- InRbCs2I4 in P2/m, tellurium dopant on an iodine site (next to 3 Cs, 1 In and 2 Rb), 1/16 substitution: HSE06 a-axis length 9.290 Å, unit cell dimension b 5.376 Å, unit-cell edge length c 9.185 Å, average distance from the dopant site to its 6 nearest neighbors 3.657 Å, ΔV/V (per-atom volumes) 1.321 %
- karelianite (vanadium trioxide), phosphorus dopant on an oxygen site, 1/24 substitution: HSE12s total spin magnetic moment of the cell 31 Bohr magnetons, maximum site-projected spin moment 1.693 Bohr magnetons